Simulation summary

Al3InNPAs2 [Amm2] was studied in PBEsol, where its DOS within ~0.4 eV of EF equals 0.177 states/eV per atom.